(001) rock salt zinc oxide surface [Fm-3m], thickness t = 10.7 Å by vdW-DF-cx → surface formation energy 1.2 J/m2
Ti2HfVGe4Si4 [C222] by r²SCAN → volume 15 A^3/atom
NaAlSi [P4/nmm] by r²SCAN → lattice constant a 4.107 Å, lattice constant c 7.311 Å [lab value: a = 4.122, c = 7.363 Å (anti-PbFCl type, single crystal, single-crystal XRD)]
(11-20) rhombohedral magnesium tin nitride surface [R3m], thickness t = 6.7 Å by r²SCAN → electron affinity 4.5 eV
monoclinic GaAlN2 [Cm], v(Ga)^{×} (site 2 of 3), 36-site supercell by GGA-PBEsol → theoretical largest spacing between adjacent energy levels near the Fermi level 2.162 eV, theoretical ε(lowest unoccupied) − ε(highest occupied) 0.247 eV
(110) tetragonal Hf2CN surface [P4/mmm], thickness t = 4.6 Å by GGA-PBE → ⟨dNN⟩ 2.207 Å, slab thickness between the outermost nuclei 2.386 Å, separation of the closest pair of atoms 2.161 Å
(100) orthorhombic Nb2MoN3 surface [Cmcm], thickness t = 13.1 Å by GGA-PBE → DOS near EF (about ±0.2 eV) 0.441 states/eV per atom
monoclinic Mo3ReS8 [Cm], isolated sheet, 2-layer-thick film by PBE+D3(BJ) (remark: doubtful) → electron work function 4.3 eV
(11-20) trigonal HgZnO2 surface [P3m1], thickness t = 5.0 Å by PBE+D3 → theoretical bandgap energy 1.6 eV
(001) orthorhombic titanium dioxide surface [Pnma], thickness t = 4.5 Å by optB88-vdW (remark: doubtful: it includes the strain energy of another functional's geometry) → surface formation energy 0.8 J/m2 [lab value: TiO2 (rutile, P42/mnm): mean surface energy 2.2 J/m² (calorimetry)]
GeS, sheet by LDA → E_vac − E_VBM 5.5 eV
hexagonal mercury [P6/mmm] by GGA-PBE → lattice constant a 5.617 Å, lattice constant c 3.311 Å, volumetric mass density 11.04 g/cc, ⟨dNN⟩ 3.266 Å, separation of the closest pair of atoms 3.243 Å [lab value: Hg (solid, R-3m): density 14.24 g/cm³ (227 K)]
(110) half-Heusler TaFeSb surface, thickness t = 6.3 Å by MACE-MPA-0 (machine-learned potential) → surface formation energy 1.7 J/m2
(11-20) rhombohedral Sc2InAlN4 surface [R-3m], thickness t = 7.9 Å by GGA-PBEsol → E_vac − E_VBM 4.0 eV
Be5ZnO6 [P31m] by MACE-MPA-0 (machine-learned potential) → volume 8 A^3/atom
trigonal Mo2S2SeTe [P3m1], v(Se)^{×}, 24-atom cell, chemical potentials of the pure elements by r²SCAN (remark: doubtful: it includes the strain energy of another functional's geometry) → E_form 3.0 eV
KRbHfCl6 [F-43m] by GGA-PBEsol (remark: doubtful) → electron effective mass 1.35 m_0
(100) tetragonal hafnium oxide surface [P42/nmc], thickness t = 5.3 Å by GGA-PBEsol → electron affinity 2.1 eV [lab value: HfO2 (phase not stated): electron affinity 2.5 eV]
(10-10) hexagonal cadmium sulfide surface, thickness t = 3.6 Å by GGA-PBE (remark: doubtful: it includes the strain energy of another functional's geometry) → surface formation energy 0.2 J/m2
Ga2InN3 [P-3m1], Sn substituting for In, 1 in 4 by GGA-PBE → theoretical ε(lowest unoccupied) − ε(highest occupied) 0.000 eV
SnSi2Ge [P3m1] by GGA-PBE → DOS near EF (about ±0.4 eV) 0.074 states/eV per atom
orthorhombic Hf3ZrO8 [Pmm2], Li(i)^{×}, 24-site supercell by r²SCAN → theoretical ε(lowest unoccupied) − ε(highest occupied) 0.170 eV
monoclinic Mg4ZnS3Se2 [Cm] by r²SCAN → volume 23 A^3/atom
rhombohedral CdAl2SO3 [R-3m] by MACE-MPA-0 (machine-learned potential) → transverse acoustic velocity vT in polycrystalline form 3.101 km s⁻¹, ΘD (elastic) 447.5 K